r2SCAN meta-GGA predicts that the (031) surface plane of trinickel boride (Ni<sub>3</sub>B) in Pnma (without spin polarization) has a surface energy of 2.50 J/m2.

r2SCAN meta-GGA gives the In<sub>2</sub>GaAlAs<sub>4</sub> (100) surface in I-4 a surface energy of 0.91 J/m2.

r2SCAN+rVV10 predicts that the 8H-silicon carbide (10-11) surface (remark: may be polar) has a surface energy of 3.94 J/m2. Experiment gives SiC (phase not stated) a mean surface energy of 2.8 J/m² (ceramic).

r2SCAN meta-GGA gives the (310) surface of Tb2CdS4 in Fd-3m a surface energy of 0.74 J/m2.

r2SCAN meta-GGA predicts that the AcNiC<sub>2</sub> (110) surface in Pmc2<sub>1</sub> (without spin polarization) has a surface energy of 0.96 J/m2.

r2SCAN meta-GGA gives the VNiB<sub>3</sub> (001) surface in Pmma (without spin polarization) a surface energy of 1.94 J/m2.

DFT-LDA predicts that the (101) surface of ZrAu in P4/nmm has a surface energy of 2.14 J/m2.

r2SCAN meta-GGA gives the Ta<sub>2</sub>NiOs<sub>3</sub>Rh<sub>2</sub> (001) surface in P-4m2 (without spin polarization) a surface energy of 3.14 J/m2.

r2SCAN+rVV10 gives the In<sub>2</sub>Te<sub>2</sub>S (100) surface in Imm2 a surface energy of 0.45 J/m2.

r2SCAN+rVV10 gives the (210) surface of Pd9As8 in Fm-3m a surface energy of 1.04 J/m2.

r2SCAN meta-GGA predicts that the Na<sub>10</sub>LiAl<sub>11</sub>O<sub>22</sub> (010) surface in Cm has a surface energy of 1.35 J/m2.

r2SCAN+U gives the (121) surface plane of copper titanate (CuTiO<sub>3</sub>) in Imm2 (remark: may be polar) a surface energy of 1.10 J/m2.